Formula & Space group & Case & Method & Result & lab value \\
\hline
rhombohedral ScNbC$_{2}$ & R$\bar{3}$m & (0001) plane strained biaxially by +1% & DFT-PBEsol & mean atomic volume 11.6 Å³ per atom & - \\
cubic dipotassium sodium hexafluoroaluminate & Fm$\bar{3}$m & +2% (111) biaxial strain, out-of-plane dimension fixed & HSE03 & calculated E$_{g}$ (direct) 8.809 eV & - \\
orthorhombic K$_{2}$LiVS$_{4}$ & Fddd & (001) plane strained biaxially by -1% & r2SCAN+rVV10 & direction-averaged hole mass m$_{h}$ (harmonic mean) 1.519 mₑ & - \\
rhombohedral In$_{4}$Ga$_{3}$P$_{7}$ & R3m & - & DFT-PBE & mean atomic volume 24.0 Å³ per atom & - \\
Bi2O3 & Fd-3m & - & DFT (LDA) & calculated bandgap 2.45 eV & Bi2O3 (phase not stated): band gap = 2.8 eV (300 K, direct) \\
trigonal NbV$_{2}$O$_{6}$ & P$\bar{3}$m1 & keeping the NbZr$_{2}$O$_{6}$ lattice & DFT-PBE & spin polarization near the Fermi level 100 % & - \\
trigonal InGaAlP$_{3}$ & P3m1 & - & DFT-PBE & calculated bandgap 1.00 eV & - \\
tetragonal ZrTa$_{2}$ & I4/mmm & under uniaxial strain of -3% in the [001] direction & DFT-PBEsol & lattice parameter a 3.385 Å; unit-cell edge length c 9.948 Å; ρ 13.20 g/cm3; mean distance to the closest neighbouring atom 2.842 Å; shortest Ta–neighbor distance in the first coordination shell 2.768 Å; maximum first-shell Ta–neighbour separation r$_{max}$ 3.385 Å & - \\